Calculated properties

[B3LYP-D4/C-PCM] transition state in the aqueous cleavage of the Ge-H bond of GeH(GeH3)2-H (a cluster model of germanium) by water (helped by F⁻), 3 further explicit waters, etchant at 1 mol/L, direct path with no adduct; at this point: Ge-O forms, Ge-H breaks and H transfer: Ge–H distance to the leaving group = 1.975 Å, modulus of the imaginary frequency ωi = 325 cm-1, incipient Ge–O bond length = 2.004 Å, angle of the bond being formed to the leaving-group bond = 177 degrees
[r2SCAN molecular dynamics] initially bare Si(100), with buckled dimers (p(2×2)), then modified (added Cl: 3.4 per nm²), recoil ejection of Cl from the surface, kick along the outward normal to the Cl atom, which has 1 Cl-Si bond to the surface and is outermost, 1.18 nm² cell at 0 K, one trajectory after a recoil of 5.085 eV: upward displacement of the Cl atom at 10.14 fs = 0.51 Å, upward displacement of the Cl atom at 22.5 fs = 1.04 Å, upward displacement of the Cl atom at 37.86 fs = 1.57 Å, upward displacement of the Cl atom at 57.89 fs = 2.08 Å, upward displacement of the Cl atom at 81.65 fs = 2.56 Å